DFT results

When KMgBO₃ [P2₁3] is calculated with phonons at Γ and the response to a field (r2SCAN), the zero-frequency dielectric constant ε(0) given to AMSET is 5.9 and the effective energy of the polar optical phonons is 50 meV.

We ran phonons at Γ and the response to a field (r2SCAN+rVV10) on K₂ZrTe₃ (potassium zirconium telluride) [P2₁/c] and found that its zero-frequency dielectric constant ε(0) given to AMSET is 18.8 and its effective energy of the polar optical phonons is 14 meV.